Simulation summary

Crystal	System	Method	Result
(Sr, Ge) co-doped layered hexagonal GaN with 8.33% Sr and 8.33% Ge on the cation sites, layers held flat	zero pressure, one Ga40Sr4Ge4N48 SQS	r²SCAN+rVV10	average AIM (Bader) charge of Ga 1.67 e; average AIM (Bader) charge of Sr 1.41 e; average AIM (Bader) charge of Ge 2.08 e; average AIM (Bader) charge of N -1.68 e
rock-salt GaN co-doped with 8.33 at.% Li and 8.33 at.% P (cation basis)	zero pressure, one Ga40Li4P4N48 SQS	r²SCAN+rVV10	average AIM (Bader) charge of Ga 1.73 e; average AIM (Bader) charge of P 3.31 e; average AIM (Bader) charge of Li 0.89 e; average AIM (Bader) charge of N -1.79 e
(Mg, Sn) co-doped layered hexagonal GaN with 25% Mg and 25% Sn on the cation sites, layers held flat	zero pressure, one Ga24Mg12Sn12N48 SQS	r²SCAN+rVV10	average AIM (Bader) charge of Ga 1.68 e; average AIM (Bader) charge of Mg 1.71 e; average AIM (Bader) charge of Sn 2.11 e; average AIM (Bader) charge of N -1.79 e
(Be, Zr) co-doped layered hexagonal GaN with 8.33% Be and 8.33% Zr on the cation sites, layers held flat	zero pressure, one Ga40Be4Zr4N48 SQS	r²SCAN+rVV10	average AIM (Bader) charge of Ga 1.69 e; average AIM (Bader) charge of Be 1.74 e; average AIM (Bader) charge of Zr 2.32 e; average AIM (Bader) charge of N -1.75 e
sphalerite-type GaN with Nd occupying 25% of the cation sublattice	zero pressure, one Ga36Nd12N48 SQS	r²SCAN+rVV10	average AIM (Bader) charge of Ga 1.60 e; average AIM (Bader) charge of Nd 1.85 e; average AIM (Bader) charge of N -1.66 e
Mg/W co-doped zinc-blende GaN (37.5% Mg and 12.5% W, as fractions of cation sites)	zero pressure, one Ga24Mg18W6N48 SQS	r²SCAN+rVV10	average AIM (Bader) charge of Ga 1.61 e; average AIM (Bader) charge of Mg 1.69 e; average AIM (Bader) charge of W 2.44 e; average AIM (Bader) charge of N -1.75 e